Simulation summary

Calculations on an ordered monolayer of the phosphonic acid C6H7O3P (R-PO(OH)2 → RPO3* + H2, R = phenyl) on bare Al(111) with BEEF-vdW on rev-vdW-DF2 geometries (remark: this kind of calculation missed its lab check; at one density or more, the molecules pull a cation off the surface, and may etch it) yield a packing density with the lowest energy per molecule (out of 3.63, 4.15 and 4.84) of 4.84 molecules/nm².
With rev-vdW-DF2, we obtain for an ordered monolayer of the phosphonic acid C10H6F17O3P (R-PO(OH)2 → RPO3* + H2, R = 1H,1H,2H,2H-perfluorodecyl) on pristine Pt(111) (remark: this kind of calculation missed its lab check) a packing density with the lowest energy per molecule (out of 2.5, 3 and 3.75) of 3.00 molecules/nm².